DFT-PBE gives the (110) surface of scandium yttrium nitride Sc2YN3 in I4/mmm, #139 (d_slab = 9.3 Å) (remark: doubtful: it includes the strain energy of another functional's geometry) a surface energy per unit area of 0.99 J m-2. Experimentally, Nb (Im-3m) has a mean surface energy of 2.1 J/m² (high temperature, near melting point). DFT-PBEsol gives the (001) surface of Nb in Im-3m (19.6 Å film) a surface energy per unit area of 2.58 J m-2. DFT-PBEsol predicts that the (001) surface of tin fluoride SnF2 in P4_12_12, #92 (d_slab = 10.6 Å) (remark: doubtful: it includes the strain energy of another functional's geometry) has a surface energy per unit area of 0.15 J m-2. MACE-MPA-0 (machine-learned potential) gives the (010) intermetallic Fe3Co surface in Cmmm, #65 (d_slab = 7.9 Å) a surface energy per unit area of 2.44 J m-2. DFT-PBEsol gives the (100) intermetallic Hg2In surface in I4/mmm, #139 (d_slab = 9.2 Å) a surface energy per unit area of 0.44 J m-2. PET-OMat-S (machine-learned potential) gives the (11-20) surface of barium hafnium nitride BaHfN2 in R3m, #160 (d_slab = 9.1 Å) a surface energy per unit area of 0.60 J m-2. WC gives the (010) surface of TaNb in Cmmm (13.9 Å film) (remark: doubtful: it includes the strain energy of another functional's geometry) a surface energy per unit area of 2.42 J m-2. DFT-PBEsol gives the (110) intermetallic CoNiCu surface in I4mm, #107 (d_slab = 5.2 Å) a surface energy per unit area of 2.51 J m-2. DFT-PBEsol predicts that the (10-10) ordered Ta0.5Nb0.5C surface in P-3m1, #164 (d_slab = 16.2 Å) has a surface energy per unit area of 2.25 J m-2. RPBE predicts that the (001) rock-salt CaSe surface in Fm-3m, #225 (d_slab = 8.9 Å) (remark: doubtful: it includes the strain energy of another functional's geometry) has a surface energy per unit area of 0.32 J m-2. DFT-PBE gives the (100) surface of In2S2Se in C2 (14.8 Å film) a surface energy per unit area of 0.27 J m-2. DFT-PBE predicts that the (110) surface of NaNO2 in Imm2 (11.9 Å film) has a surface energy per unit area of 0.16 J m-2. DFT-PBEsol gives the (100) surface of TaVN in P4/nmm (6.1 Å film) a surface energy per unit area of 3.28 J m-2. DFT-PBEsol predicts that the (100) Cd3Be2S4Te surface in I-4m2, #119 (d_slab = 3.9 Å) has a surface energy per unit area of 0.30 J m-2. PET-OMAD-S (machine-learned potential) predicts that the (11-20) intermetallic In2Bi surface in P6_3/mmc, #194 (d_slab = 11.0 Å) has a surface energy per unit area of 0.37 J m-2. WC gives the (100) intermetallic BaSn surface in Cmcm, #63 (d_slab = 10.7 Å) (remark: doubtful: it includes the strain energy of another functional's geometry) a surface energy per unit area of 0.74 J m-2. PET-OMat-S (machine-learned potential) predicts that the (100) WGeSi surface in I4mm, #107 (d_slab = 8.2 Å) has a surface energy per unit area of 2.17 J m-2. Measurements on SiO2 (phase not stated) find a mean surface energy of 0.3 J/m². RPBE predicts that the (100) SiO2 surface in P2_1, #4 (d_slab = 13.1 Å) (remark: doubtful: it includes the strain energy of another functional's geometry) has a surface energy per unit area of 1.74 J m-2. MEAM (force field) gives the (11-20) intermetallic CoCu surface in P-6m2, #187 (d_slab = 3.7 Å) a surface energy per unit area of 1.71 J m-2. DFT-PBEsol predicts that the (11-20) ordered W0.5Mo0.5B2 surface in R3m, #160 (d_slab = 9.0 Å) has a surface energy per unit area of 3.34 J m-2. DFT-PBEsol predicts that the (010) surface of CdHg2Zn2Te5 in Imm2 (8.9 Å film) has a surface energy per unit area of 0.23 J m-2. MACE-MPA-0 (machine-learned potential) predicts that the (100) surface of lanthanum nickel germanide LaNi2Ge2 in I4/mmm, #139 (d_slab = 8.3 Å) has a surface energy per unit area of 1.16 J m-2. Experimentally, the (110) surface of GaP (F-43m) has a surface energy of 1.9 J/m² (zinc-blende, (110) face). PBE+D3 predicts that the (110) surface of zinc-blende GaP in F-43m (9.7 Å film) (remark: doubtful: it includes the strain energy of another functional's geometry) has a surface energy per unit area of 0.95 J m-2. DFT-PBE gives the (110) surface of titanium nitride TiN (d_slab = 6.0 Å) a surface energy per unit area of 2.69 J m-2. PBE+D3 predicts that the (100) β-MgAgSb surface in P4/nmm, #129 (d_slab = 8.9 Å) (remark: doubtful: it includes the strain energy of another functional's geometry) has a surface energy per unit area of 0.75 J m-2. DFT-PBEsol predicts that the (010) surface of iron nickel fluoride FeNiF4 in Cmmm, #65 (d_slab = 10.1 Å) has a surface energy per unit area of 0.40 J m-2. DFT-PBE gives the (001) rock-salt SnTe surface (d_slab = 16.0 Å) a surface energy per unit area of 0.16 J m-2. rigid-ion Morse (force field) gives the (010) ordered Ge0.25Si0.75O2 surface in Immm, #71 (d_slab = 9.0 Å) a surface energy per unit area of 1.96 J m-2. DFT (LDA) gives the (100) surface of hafnium tantalum silicide HfTaSi4 in Pmma, #51 (d_slab = 5.4 Å) a surface energy per unit area of 1.75 J m-2. DFT-PBE gives the (100) intermetallic NbW2Mo2 surface in C2/m, #12 (d_slab = 13.1 Å) a surface energy per unit area of 3.36 J m-2. MACE-MPA-0 (machine-learned potential) predicts that the (010) surface of InGa2AlP4 in Cm (4.0 Å film) has a surface energy per unit area of 0.60 J m-2. DFT-PBEsol gives the (001) intermetallic FeCo3 surface in P2/m, #10 (d_slab = 8.1 Å) a surface energy per unit area of 2.55 J m-2.